Computed values

tetragonal MgLi2H4 [I4/mmm]; WC; ΔHf -0.3 eV atom⁻¹